First-principles data

At the r²SCAN+U level, FeTi4(PO4)6 (P-1) (at 300 K) shows a cubic forces at classical thermal displacements percent of harmonic of 13, a four phonon percent of heat carrying phonons scattering of 17 and a tunnelling percent of conductivity of 32.